compound, case, theory, remark, result
an isolated pair of neutral Ga and As atoms, "lowest electronic state found, relative to the separate atoms", scalar-relativistic LDA, not checked against measurements, interatomic potential energy U(r) at r = 1.2 Å 37.87 eV; interatomic potential energy U(r) at r = 1.3 Å 23.13 eV; interatomic potential energy U(r) at r = 1.4 Å 13.65 eV; interatomic potential energy U(r) at r = 1.5 Å 7.481 eV; interatomic potential energy U(r) at r = 1.6 Å 3.486 eV; interatomic potential energy U(r) at r = 1.8 Å -0.619 eV
isolated neutral S–Sc diatomic system, "state: lowest found, energy reference: free atoms", scalar-relativistic Hartree-Fock, not checked against measurements, interatomic potential energy U(r) at r = 0.45 Å 1023.3 eV; interatomic potential energy U(r) at r = 0.5 Å 770.6 eV; interatomic potential energy U(r) at r = 0.6 Å 469.0 eV; interatomic potential energy U(r) at r = 0.7 Å 304.8 eV; interatomic potential energy U(r) at r = 0.8 Å 198.6 eV; interatomic potential energy U(r) at r = 0.9 Å 126.2 eV
isolated neutral O–Se diatomic system, "state: lowest found, energy reference: free atoms", scalar-relativistic LDA, not checked against measurements, interatomic potential energy U(r) at r = 0.15 Å 9121.5 eV; interatomic potential energy U(r) at r = 0.2 Å 5231.4 eV; interatomic potential energy U(r) at r = 0.25 Å 3348.9 eV; interatomic potential energy U(r) at r = 0.3 Å 2238.9 eV; interatomic potential energy U(r) at r = 0.35 Å 1519.0 eV; interatomic potential energy U(r) at r = 0.4 Å 1058.8 eV
isolated neutral Sn–Pt diatomic system, "state: lowest found, energy reference: free atoms", scalar-relativistic MP2, not checked against measurements, interatomic potential energy U(r) at r = 0.9 Å 495.5 eV; interatomic potential energy U(r) at r = 1 Å 314.0 eV